First-principles data

LiAlO2 [P41212], -0.5% biaxial strain in the (001) plane by PET-OMAD-S (machine-learned potential) -> ΔE vs. the undeformed cell 0.248 meV atom⁻¹, mean biaxial stress (tension positive) -0.754 GPa